Simulation summary

rev-vdW-DF2 run on Rh(acac)(cod) adsorbed on Rh(211) precovered with 11.2 H per nm², 1.78 nm² cell, acac: acetylacetonate, cod: 1,5-cyclooctadiene finished: nearest-neighbour distance from adsorbate Rh to surface Rh = 2.64 Å, shortest C–Rh bond length between adsorbate and surface = 2.11 Å, shortest O–Rh bond length between adsorbate and surface = 2.07 Å, shortest H–Rh bond length between adsorbate and surface = 1.87 Å, longest C–C bond in the adsorbed species = 1.54 Å, internal Rh-O bond length of the adsorbate = 2.23 Å